{"formula": "ZnO:Si (P63mc, [Si] = 1.2×10²¹ cm⁻³, 2.78% of Zn sites)", "case": "neutral dopants in a periodic supercell, undoped r2SCAN lattice parameters, without SOC", "xc": "HSE06 on r²SCAN geometries", "remark": "this method missed its lab check", "Fermi energy measured from the top of the valence band [eV]": 3.943, "shift of the absorption edge to higher energy [eV]": 1.653, "m*_e,opt [m_e]": 0.521, "plasma energy E_p without background dielectric screening [eV]": 2.50}
{"formula": "Si3Ge:P (host space group P-4m2, [P] = 2.5×10²⁰ cm⁻³, 0.694% of Si sites)", "case": "ordered alloy, periodic array of neutral dopants, site beside 4 Si, at the undoped r2SCAN lattice, site symmetry -42m, no spin-orbit coupling", "xc": "TASK on r²SCAN geometries", "remark": "the same calculation in HSE06 missed its lab check; another form is close in energy, and other methods may prefer it; the sampled k-points may miss some valleys", "Fermi energy measured from the top of the valence band [eV]": 1.044, "m*_e,opt [m_e]": 0.445, "plasma energy E_p without background dielectric screening [eV]": 0.882}
{"formula": "As-doped 3C-SiC (F-43m) with 3.12% of the C sites substituted (1.5×10²¹ cm⁻³)", "case": "neutral dopants in a periodic supercell, undoped r2SCAN lattice parameters, without SOC", "xc": "HSE06 on r²SCAN geometries", "remark": "this method missed its lab check; the Fermi level is uncertain", "Fermi energy measured from the top of the valence band [eV]": 2.605}
{"formula": "heavily doped GaAs (F-43m) with 1.56% substitution of Ga by Ge ([Ge] = 3.4×10²⁰ cm⁻³)", "case": "neutral dopants in a periodic supercell, undoped r2SCAN lattice parameters, without SOC", "xc": "TASK on r²SCAN geometries", "remark": "the same calculation in HSE06 missed its lab check; the Fermi level is uncertain; the sampled k-points may miss some valleys", "Fermi energy measured from the top of the valence band [eV]": 2.127, "shift of the absorption edge to higher energy [eV]": 0.637}
{"formula": "Ia-3 phase of In2O3 with chlorine incorporated at 2.08% of its oxygen sites (9.5×10²⁰ dopants per cm³)", "case": "neutral dopants in a periodic supercell, undoped r2SCAN lattice parameters, without SOC", "xc": "TASK on r²SCAN geometries", "remark": "the same calculation in HSE06 missed its lab check", "Fermi energy measured from the top of the valence band [eV]": 3.754, "shift of the absorption edge to higher energy [eV]": 1.100, "m*_e,opt [m_e]": 0.398, "plasma energy E_p without background dielectric screening [eV]": 1.82}
{"formula": "heavily doped InGaZnO4 (R3m) in which 3.1×10²¹ cerium atoms per cm³ replace 25% of the indium atoms", "case": "layered Ga/Zn ordering, periodically repeated neutral impurities, r2SCAN lattice of the pure host crystal, spin-orbit coupling not included", "xc": "TASK on r²SCAN geometries", "remark": "the same calculation in HSE06 missed its lab check; dopant states pin the Fermi level, so the carrier count is an estimate", "Fermi energy measured from the top of the valence band [eV]": 3.565, "shift of the absorption edge to higher energy [eV]": 0.900}
{"formula": "InGaZnO4 (R3m) with Zr on 11.1% of the Ga sites (1.4×10²¹ cm⁻³)", "case": "crystal with Ga and Zn in separate layers, periodic array of neutral dopants, at the undoped r2SCAN lattice, no spin-orbit coupling", "xc": "HSE06 on r²SCAN geometries", "remark": "this method missed its lab check", "Fermi energy measured from the top of the valence band [eV]": 4.288, "shift of the absorption edge to higher energy [eV]": 1.306, "m*_e,opt [m_e]": 0.450, "plasma energy E_p without background dielectric screening [eV]": 2.04}
{"formula": "ZnO:I (P63mc, [I] = 2.6×10²¹ cm⁻³, 6.25% of O sites)", "case": "neutral dopants in a periodic supercell, undoped r2SCAN lattice parameters, without SOC", "xc": "r²SCAN", "remark": "the same calculation in HSE06 missed its lab check; the Fermi level is uncertain", "Fermi energy measured from the top of the valence band [eV]": 2.727, "shift of the absorption edge to higher energy [eV]": 1.724}
{"formula": "diamond-structure Ge (Fd-3m) in which Bi replaces 1.56% of the atoms (N_Bi = 6.8×10²⁰ cm⁻³)", "case": "periodic charge-neutral doping, pristine r2SCAN lattice constants, SOC not included, using the L-valley conduction band edge", "xc": "TASK on r²SCAN geometries", "remark": "the same calculation in HSE06 missed its lab check; the sampled k-points may miss some valleys", "Fermi energy measured from the top of the valence band [eV]": 1.139, "shift of the absorption edge to higher energy [eV]": 0.476, "m*_e,opt [m_e]": 0.175, "plasma energy E_p without background dielectric screening [eV]": 2.32}
{"formula": "H-doped SnO2 (P42/mnm, 3.12% of O sites substituted, 1.7×10²¹ cm⁻³)", "case": "neutral dopants in a periodic supercell, undoped r2SCAN lattice parameters, without SOC", "xc": "TASK on r²SCAN geometries", "remark": "the same calculation in HSE06 missed its lab check; the Fermi level is uncertain", "Fermi energy measured from the top of the valence band [eV]": 3.981, "shift of the absorption edge to higher energy [eV]": 1.565}
{"formula": "GaN (P63mc) with S on 2.08% of the N sites (9.2×10²⁰ cm⁻³)", "case": "periodic array of neutral dopants, at the undoped r2SCAN lattice, no spin-orbit coupling", "xc": "HSE06 on r²SCAN geometries", "remark": "this method missed its lab check", "Fermi energy measured from the top of the valence band [eV]": 4.302, "shift of the absorption edge to higher energy [eV]": 1.271, "m*_e,opt [m_e]": 0.403, "plasma energy E_p without background dielectric screening [eV]": 1.77}
{"formula": "β-Ga2O3 (C2/m) with Sn on 1.67% of the Ga sites (6.3×10²⁰ cm⁻³)", "case": "periodic array of neutral dopants, site beside 6 O, at the undoped r2SCAN lattice, site symmetry m, no spin-orbit coupling", "xc": "r²SCAN", "remark": "the same calculation in HSE06 missed its lab check", "Fermi energy measured from the top of the valence band [eV]": 3.750, "shift of the absorption edge to higher energy [eV]": 0.793, "m*_e,opt [m_e]": 0.392, "plasma energy E_p without background dielectric screening [eV]": 1.49}
{"formula": "Si (Fd-3m) with As on 1.85% of the Si sites (9.2×10²⁰ cm⁻³)", "case": "periodic array of neutral dopants, at the undoped r2SCAN lattice, no spin-orbit coupling", "xc": "TASK on r²SCAN geometries", "remark": "the same calculation in HSE06 missed its lab check; the Fermi level is uncertain", "Fermi energy measured from the top of the valence band [eV]": 1.275}
{"formula": "Ge (Fd-3m) with As on 1.56% of the Ge sites (6.8×10²⁰ cm⁻³)", "case": "periodic array of neutral dopants, at the undoped r2SCAN lattice, no spin-orbit coupling, conduction band edge taken at L", "xc": "TASK on r²SCAN geometries", "remark": "the same calculation in HSE06 missed its lab check; the sampled k-points may miss some valleys", "Fermi energy measured from the top of the valence band [eV]": 1.136, "shift of the absorption edge to higher energy [eV]": 0.474, "m*_e,opt [m_e]": 0.173, "plasma energy E_p without background dielectric screening [eV]": 2.33}
{"formula": "ZnO:B (P63mc, [B] = 2.6×10²¹ cm⁻³, 6.25% of Zn sites)", "case": "neutral dopants in a periodic supercell, undoped r2SCAN lattice parameters, without SOC", "xc": "HSE06 on r²SCAN geometries", "remark": "this method missed its lab check; the Fermi level is uncertain", "Fermi energy measured from the top of the valence band [eV]": 3.705, "shift of the absorption edge to higher energy [eV]": 1.429}
{"formula": "P63mc 4H-SiC with 2.08% As occupancy of the Si sublattice (1.0×10²¹ cm⁻³)", "case": "r2SCAN cell dimensions of the dopant-free crystal, periodic neutral dopants, k site 4-fold coordinated by C, local point group 3m, spin-orbit effects excluded", "xc": "r²SCAN", "remark": "the same calculation in HSE06 missed its lab check; another form is close in energy, and other methods may prefer it", "Fermi energy measured from the top of the valence band [eV]": 2.896, "m*_e,opt [m_e]": 0.452, "plasma energy E_p without background dielectric screening [eV]": 1.75}
{"formula": "heavily tellurium-doped 3C-SiC (F-43m) with 1.56% silicon-site substitution (7.6×10²⁰ cm⁻³)", "case": "neutral dopants in a periodic supercell, undoped r2SCAN lattice parameters, without SOC", "xc": "HSE06 on r²SCAN geometries", "remark": "this method missed its lab check", "Fermi energy measured from the top of the valence band [eV]": 2.741, "m*_e,opt [m_e]": 0.363, "plasma energy E_p without background dielectric screening [eV]": 2.40}
{"formula": "ZnO:Mo (P63mc, [Mo] = 2.6×10²¹ cm⁻³, 6.25% of Zn sites)", "case": "neutral dopants in a periodic supercell, undoped r2SCAN lattice parameters, without SOC", "xc": "TASK on r²SCAN geometries", "remark": "the same calculation in HSE06 missed its lab check; the band is ill-defined, so it's taken as rigid; dopant states pin the Fermi level, so the carrier count is an estimate", "Fermi energy measured from the top of the valence band [eV]": 3.489, "shift of the absorption edge to higher energy [eV]": 1.586}
{"formula": "Ia-3 phase of In2O3 with silicon incorporated at 3.12% of its indium sites (9.5×10²⁰ dopants per cm³)", "case": "neutral dopant in a periodic supercell, site coordinated by 6 O, undoped r2SCAN lattice parameters, site symmetry -3, without SOC", "xc": "r²SCAN", "remark": "the same calculation in HSE06 missed its lab check; another form is close in energy, and other methods may prefer it", "Fermi energy measured from the top of the valence band [eV]": 2.755, "shift of the absorption edge to higher energy [eV]": 1.122, "m*_e,opt [m_e]": 0.397, "plasma energy E_p without background dielectric screening [eV]": 1.82}
{"formula": "P6₃mc phase of GaN with 2.08% of its gallium atoms replaced by tin (9.2×10²⁰ cm⁻³)", "case": "neutral dopants in a periodic supercell, undoped r2SCAN lattice parameters, without SOC", "xc": "TASK on r²SCAN geometries", "remark": "the same calculation in HSE06 missed its lab check", "Fermi energy measured from the top of the valence band [eV]": 3.906, "shift of the absorption edge to higher energy [eV]": 1.085, "m*_e,opt [m_e]": 0.440, "plasma energy E_p without background dielectric screening [eV]": 1.69}
{"formula": "heavily nitrogen-doped 3C-SiC (F-43m) with 1.56% carbon-site substitution (7.6×10²⁰ cm⁻³)", "case": "neutral dopants in a periodic supercell, undoped r2SCAN lattice parameters, without SOC", "xc": "r²SCAN", "remark": "the same calculation in HSE06 missed its lab check", "Fermi energy measured from the top of the valence band [eV]": 2.120, "m*_e,opt [m_e]": 0.343, "plasma energy E_p without background dielectric screening [eV]": 1.74}
{"formula": "R3m InGaZnO4 with Ti substituted for 6.25% of the In atoms (7.7×10²⁰ cm⁻³)", "case": "layered Ga/Zn ordering, periodically repeated neutral impurities, r2SCAN lattice of the pure host crystal, spin-orbit coupling not included", "xc": "LAK on r²SCAN geometries", "remark": "the same calculation in HSE06 missed its lab check; the band is ill-defined, so it's taken as rigid; dopant states pin the Fermi level, so the carrier count is an estimate", "Fermi energy measured from the top of the valence band [eV]": 2.899, "shift of the absorption edge to higher energy [eV]": 0.926}
{"formula": "bismuth-doped Si3Ge (P-4m2) with [Bi_Ge] = 1.5×10²¹ cm⁻³ (12.5% of that sublattice)", "case": "long-range-ordered alloy, regularly spaced neutral dopants, constrained to the pristine r2SCAN cell, no SO coupling", "xc": "r²SCAN", "remark": "the same calculation in HSE06 missed its lab check; the Fermi level is uncertain; the sampled k-points may miss some valleys", "Fermi energy measured from the top of the valence band [eV]": 0.958}
{"formula": "heavily doped GaAs (F-43m) with 3.7% substitution of As by S ([S] = 8.1×10²⁰ cm⁻³)", "case": "neutral dopants in a periodic supercell, undoped r2SCAN lattice parameters, without SOC", "xc": "LAK on r²SCAN geometries", "remark": "the same calculation in HSE06 missed its lab check; the Fermi level is uncertain; the sampled k-points may miss some valleys", "Fermi energy measured from the top of the valence band [eV]": 2.025, "shift of the absorption edge to higher energy [eV]": 0.654}
{"formula": "R3m InGaZnO4 with Ge substituted for 6.25% of the Zn atoms (7.7×10²⁰ cm⁻³)", "case": "layered Ga/Zn ordering, periodically repeated neutral impurities, r2SCAN lattice of the pure host crystal, spin-orbit coupling not included", "xc": "TASK on r²SCAN geometries", "remark": "the same calculation in HSE06 missed its lab check", "Fermi energy measured from the top of the valence band [eV]": 3.927, "shift of the absorption edge to higher energy [eV]": 1.290, "m*_e,opt [m_e]": 0.503, "plasma energy E_p without background dielectric screening [eV]": 2.05}
{"formula": "Bi-doped 3C-SiC (F-43m) with 3.12% of the Si sites substituted (1.5×10²¹ cm⁻³)", "case": "neutral dopants in a periodic supercell, undoped r2SCAN lattice parameters, without SOC", "xc": "HSE06 on r²SCAN geometries", "remark": "this method missed its lab check", "Fermi energy measured from the top of the valence band [eV]": 2.844, "m*_e,opt [m_e]": 0.365, "plasma energy E_p without background dielectric screening [eV]": 2.39}
{"formula": "3C-SiC (F-43m) with As on 0.926% of the C sites (4.5×10²⁰ cm⁻³)", "case": "periodic array of neutral dopants, at the undoped r2SCAN lattice, no spin-orbit coupling", "xc": "LAK on r²SCAN geometries", "remark": "the same calculation in HSE06 missed its lab check", "Fermi energy measured from the top of the valence band [eV]": 2.330, "m*_e,opt [m_e]": 0.335, "plasma energy E_p without background dielectric screening [eV]": 1.36}
{"formula": "P-doped Si3Ge (P-4m2) with 12.5% of the Ge sites substituted (1.5×10²¹ cm⁻³)", "case": "long-range-ordered alloy, regularly spaced neutral dopants, constrained to the pristine r2SCAN cell, no SO coupling", "xc": "r²SCAN", "remark": "the same calculation in HSE06 missed its lab check; the sampled k-points may miss some valleys", "Fermi energy measured from the top of the valence band [eV]": 1.070, "m*_e,opt [m_e]": 0.469, "plasma energy E_p without background dielectric screening [eV]": 2.10}
{"formula": "ZnO:Al (P63mc, [Al] = 2.6×10²¹ cm⁻³, 6.25% of Zn sites)", "case": "neutral dopants in a periodic supercell, undoped r2SCAN lattice parameters, without SOC", "xc": "TASK on r²SCAN geometries", "remark": "the same calculation in HSE06 missed its lab check", "Fermi energy measured from the top of the valence band [eV]": 3.601, "shift of the absorption edge to higher energy [eV]": 1.770, "m*_e,opt [m_e]": 0.567, "plasma energy E_p without background dielectric screening [eV]": 2.54}
{"formula": "P6₃mc phase of GaN with 2.08% of its nitrogen atoms replaced by selenium (9.2×10²⁰ cm⁻³)", "case": "neutral dopants in a periodic supercell, undoped r2SCAN lattice parameters, without SOC", "xc": "LAK on r²SCAN geometries", "remark": "the same calculation in HSE06 missed its lab check", "Fermi energy measured from the top of the valence band [eV]": 3.813, "shift of the absorption edge to higher energy [eV]": 1.269, "m*_e,opt [m_e]": 0.425, "plasma energy E_p without background dielectric screening [eV]": 1.72}
{"formula": "β-Ga2O3 (C2/m) with Si on 4.17% of the Ga sites (1.6×10²¹ cm⁻³)", "case": "periodic array of neutral dopants, site beside 4 O, at the undoped r2SCAN lattice, site symmetry m, no spin-orbit coupling", "xc": "LAK on r²SCAN geometries", "remark": "the same calculation in HSE06 missed its lab check", "Fermi energy measured from the top of the valence band [eV]": 4.552, "shift of the absorption edge to higher energy [eV]": 1.320, "m*_e,opt [m_e]": 0.488, "plasma energy E_p without background dielectric screening [eV]": 2.12}
{"formula": "heavily doped InP (F-43m) with 1.56% substitution of In by Sn ([Sn] = 3.1×10²⁰ cm⁻³)", "case": "ordered neutral dopants, r2SCAN+rVV10 lattice parameters of the pristine host, spin-orbit coupling neglected", "xc": "r²SCAN", "remark": "the same calculation in HSE06 missed its lab check; the band is ill-defined at some k-points; the Fermi level is uncertain; the sampled k-points may miss some valleys", "Fermi energy measured from the top of the valence band [eV]": 1.879, "shift of the absorption edge to higher energy [eV]": 0.876}